{"formula": "CsCuBrF2", "sg": "Cmcm", "xc": "r2SCAN", "theoretical smallest direct gap [eV]": 0.92}
{"formula": "RaNp(PO₄)₂", "sg": "C2/c", "xc": "HSE06", "theoretical smallest direct gap [eV]": 3.84}
{"formula": "MgV₂(PO₄)₂", "sg": "C2/c", "xc": "r2SCAN+U", "theoretical smallest direct gap [eV]": 2.12}
{"formula": "MgMn₂V₄O₁₂", "sg": "C2", "xc": "HSE06", "theoretical smallest direct gap [eV]": 2.28}
{"formula": "CaAlSiO₄(OH)", "sg": "P2₁2₁2₁", "xc": "HSE06", "theoretical smallest direct gap [eV]": 7.39, "theoretical energy gap including spin-orbit interaction [eV]": 7.35}
{"formula": "NaMnTeO₆", "sg": "P-31c", "xc": "HSE06", "theoretical smallest direct gap [eV]": 0.98, "theoretical energy gap including spin-orbit interaction [eV]": 0.96}
{"formula": "Ce2USe5", "sg": "Pnma", "xc": "HSE06", "theoretical smallest direct gap [eV]": 1.33}
{"formula": "Ba₂UO₅", "sg": "C2/c", "xc": "HSE06", "theoretical smallest direct gap [eV]": 4.09, "theoretical energy gap including spin-orbit interaction [eV]": 3.74, "theoretical direct gap Eg,dir with spin-orbit coupling included [eV]": 3.75}